First-principles data

Crystal & Space group & Case & Method & Remark & Result \\
\hline
(001) B1 MgS surface & - & 15.5 Å thick film & WC & - & valence band maximum below the vacuum level 5.47 eV \\
NaAlGe & P4/nmm & (100) surface, 4.2 Å film & DFT-PBE & - & electron affinity (EA) 3.00 eV \\
(100) In3Al2As2Sb3 surface & Imm2 & 4.4 Å thick film & DFT (r2SCAN) & doubtful: it includes the strain energy of another functional's geometry & surface energy 0.47 J/m2 \\
InGaAl2O6 & R3 & - & DFT-PBEsol & doubtful & harmonic average of the effective mass of holes over crystal directions 1.885 m₀ \\